Calculated properties

- Ti3VB4CO (R3m): r²SCAN electron-phonon resistivity at 300 K 32 μΩ-cm